Calculated properties

At the DFT-HSE06 level, P in an interstitial position (P_i) in α-Al2O3 (remark: a lower state may be missing; not converged with the cell's size; the host's gap may be too narrow; this method missed its lab check) shows a (4+/3+) transition level above the valence band of 2.10 eV, a (4+/3+) transition level below the conduction band of 6.01 eV, a (3+/+) transition level above the valence band of 4.71 eV, a (3+/+) transition level below the conduction band of 3.40 eV, a (+/-) transition level above the valence band of 5.56 eV and a (+/-) transition level below the conduction band of 2.55 eV.
According to rev-vdW-DF2//r2SCAN+rVV10, the reaction O-H* + AlMe3 → O-AlMe2* + CH4 (first ligand exchange) on OH-terminated amorphous SiO2 (4.1 OH nm⁻²) (computational cell spanning 1.45 nm^2) (remark: r2SCAN+rVV10 missed its lab check on barriers; one patch of a glass that a learned potential made) has a forward barrier from the adsorbed state of 0.14 eV, a transition-state energy relative to the separated reactants of -0.84 eV and a reverse barrier from the adsorbed products of 1.59 eV.
At the DFT-r2SCAN level, AlB2-type ZrB2 (at the r2SCAN equilibrium geometry) shows a resistivity–mean free path product for transport along a, constant-λ approximation of 22.2 ×10⁻¹⁶ Ω m², a (ρ₀λ)_c, constant mean free path of 24.5 ×10⁻¹⁶ Ω m² and a ρλ product (constant mean free path, from the direction-averaged conductivity) of 22.9 ×10⁻¹⁶ Ω m².
At the r2SCAN+rVV10//rev-vdW-DF2 level, the reaction Al(acac)(CH3)2* → Al(acac)(CH3)* + CH3* on Al/Ir-terminated IrAl(110) (acac: acetylacetonate) (remark: this method puts whole depositions too far uphill; a bond is so stretched that an adsorbate may be little more than its pieces) shows a reaction energy for separately adsorbed reactants and products of -0.51 eV.